crystal; system; functional; remark; shortest edge of the pseudocubic cell [Å]; middle edge of the pseudocubic cell [Å]; longest edge of the pseudocubic cell [Å]
antipolar orthorhombic (Pbca) Hf0.5Zr0.5O2 with Ga on 3.12% of the cation sites and Ta on 3.12% of the cation sites; stress-free, one quasi-random Hf15Zr15GaTaO64 cell; r2SCAN; not checked against measurements; 5.016; 5.070; 5.233
Hf0.5Zr0.5O2 with the monoclinic P21/c structure, Be acceptors on 3.12% of the cation sublattice, O-site vacancies (1.56%) providing charge compensation; +2% biaxial strain relative to the polar phase's (001) plane, lowest-energy orientation for this phase, one Zr16Hf15BeO63 SQS cell; PBEsol; not checked against measurements; 5.121; 5.133; 5.342
Hf0.5Zr0.5O2 with the monoclinic P21/c structure, Al acceptors on 12.5% of the cation sublattice, O-site vacancies (3.12%) providing charge compensation; 0% biaxial strain relative to the polar phase's (111) plane, lowest-energy orientation for this phase, one Hf14Zr14Al4O62 SQS cell; r2SCAN+rVV10; "not checked against measurements; the monoclinic phase is strongly distorted"; 5.050; 5.106; 5.360
monoclinic (P21/c) Hf0.5Zr0.5O2 with La on 12.5% of the cation sites and compensating vacancies on 3.12% of the O sites; clamped to the polar phase's (111) plane at +2% biaxial strain, in its own lowest orientation, one quasi-random Hf14Zr14La4O62 cell; LDA; not checked against measurements; 5.007; 5.132; 5.321
monoclinic (P21/c) HfO2 with Al on 12.5% of the cation sites and compensating vacancies on 3.12% of the O sites, with the dopants filling adjacent cation planes in turn, normal to the polar phase's c axis; stress-free, Hf28Al4O62 cell; HSE06; not checked against measurements; 5.080; 5.125; 5.311
ZrO2:Al,Ta (6.25 and 6.25 cat%, respectively) in the monoclinic P21/c phase; -2% biaxial strain relative to the polar phase's (001) plane, lowest-energy orientation for this phase, one Zr28Al2Ta2O64 SQS cell; r2SCAN; not checked against measurements; 4.930; 5.189; 5.369
non-polar orthorhombic (Pbcn) Hf0.5Zr0.5O2 with Sn on 6.25% of the cation sites and uncompensated vacancies on 3.12% of the O sites; stress-free, one quasi-random Hf15Zr15Sn2O62 cell; r2SCAN+rVV10; not checked against measurements; 4.977; 5.173; 5.614
Sc-doped, O-deficient tetragonal ZrO2 (P42/nmc) with Sc on 6.25% of cation sites and compensating vacancies on 1.56% of O sites; -2% biaxial strain relative to the polar phase's (111) plane, lowest-energy orientation for this phase, one Zr30Sc2O63 SQS cell; r2SCAN; not checked against measurements; 5.084; 5.090; 5.215
tetragonal (P42/nmc) HfO2 with Y on 6.25% of the cation sites, Si on 3.12% of the cation sites and compensating vacancies on 1.56% of the O sites; stress-free, one quasi-random Hf29Y2SiO63 cell; PBEsol; not checked against measurements; 5.065; 5.065; 5.132
Hf0.5Zr0.5O2 with the monoclinic P21/c structure, Ba acceptors on 6.25% of the cation sublattice, O-site vacancies (3.12%) providing charge compensation; +2% biaxial strain relative to the polar phase's (111) plane, lowest-energy orientation for this phase, one Hf15Zr15Ba2O62 SQS cell; PBEsol; not checked against measurements; 4.969; 5.162; 5.340
baddeleyite-type (P21/c) ZrO2 with 1.56% of O sites left empty and no charge compensation of the vacancies; epitaxially matched to polar-phase (001) at -2% in-plane biaxial strain, oriented to minimize its own energy, Zr32O63 cell; r2SCAN; not checked against measurements; 4.971; 5.178; 5.388
antipolar orthorhombic (Pbca) Hf0.5Zr0.5O2 with Al on 12.5% of the cation sites, Ge on 6.25% of the cation sites and compensating vacancies on 3.12% of the O sites; stress-free, one quasi-random Hf13Zr13Al4Ge2O62 cell; PBEsol; not checked against measurements; 4.976; 5.030; 5.149
non-polar orthorhombic Hf0.5Zr0.5O2 (space group Pbcn) co-doped with 12.5 cat.% Ga and 12.5 cat.% Nb; zero external stress, random alloy modelled by one Hf12Zr12Ga4Nb4O64 SQS; PBEsol; not checked against measurements; 4.887; 5.127; 5.653
polar orthorhombic (Pca21) Hf0.5Zr0.5O2 with Ge on 6.25% of the cation sites; clamped to the polar phase's (111) plane at -1% biaxial strain, in its own lowest orientation, one quasi-random Hf15Zr15Ge2O64 cell; LDA; not checked against measurements; 4.952; 4.981; 5.197
tetragonal (P42/nmc) HfO2 with Zr on 75% of the cation sites, the dopants occupying adjacent cation planes in turn, normal to the c axis of the polar phase; supercell of Zr24Hf8O64, σij = 0 for all components; PBEsol; -; 5.063; 5.063; 5.176
monoclinic (P21/c) ZrO2 with Si on 6.25% of cation sites, the dopants filling adjacent cation planes in turn, normal to the polar phase's b axis; supercell of Zr30Si2O64, σij = 0 for all components; LDA; "not checked against measurements; the monoclinic phase is strongly distorted"; 5.071; 5.108; 5.290
tetragonal (P42/nmc) HfO2 with Sc on 3.12% of the cation sites and Ta on 3.12% of the cation sites; stress-free, one quasi-random Hf30ScTaO64 cell; r2SCAN+rVV10; not checked against measurements; 5.045; 5.047; 5.176
Y-doped, O-deficient tetragonal HfO2 (P42/nmc) with Y on 6.25% of cation sites and compensating vacancies on 1.56% of O sites; 0% biaxial strain relative to the polar phase's (001) plane, lowest-energy orientation for this phase, one Hf30Y2O63 SQS cell; PBEsol; "not checked against measurements; the tetragonal cell is distorted, and is tetragonal only on average"; 5.033; 5.087; 5.241
tetragonal (P42/nmc) HfO2 with Al on 6.25% of the cation sites, Si on 3.12% of the cation sites and compensating vacancies on 1.56% of the O sites; stress-free, one quasi-random Hf29Al2SiO63 cell; LDA; "not checked against measurements; the tetragonal cell is distorted, and is tetragonal only on average"; 4.982; 5.005; 5.115
HfO2 with the monoclinic P21/c structure, Sr acceptors on 3.12% of the cation sublattice, O-site vacancies (1.56%) providing charge compensation; +3% biaxial strain relative to the polar phase's (111) plane, lowest-energy orientation for this phase, one Hf31SrO63 SQS cell; r2SCAN+rVV10; not checked against measurements; 4.970; 5.144; 5.327
antipolar orthorhombic (Pbca) ZrO2 doped with 6.25 cat.% Ce; +1% biaxial strain relative to the polar phase's (001) plane, lowest-energy orientation for this phase, one Zr30Ce2O64 SQS cell; LDA; not checked against measurements; 4.976; 5.094; 5.281
monoclinic (P21/c) ZrO2; clamped to the polar phase's (011) plane at +1% biaxial strain, in its own lowest orientation; LDA; not checked against measurements; 4.949; 5.222; 5.266
orthorhombic Pbca (antipolar) Hf0.5Zr0.5O2 doped with Ge at a 3.12% cation-site fraction and made O-deficient by uncompensated vacancies on 1.56% of O sites; zero external stress, random alloy modelled by one Zr16Hf15GeO63 SQS; PBEsol; not checked against measurements; 5.003; 5.074; 5.241
monoclinic (P21/c) ZrO2 with La on 6.25% of the cation sites and W on 3.12% of the cation sites; stress-free, one quasi-random Zr29La2WO64 cell; r2SCAN; not checked against measurements; 5.191; 5.248; 5.373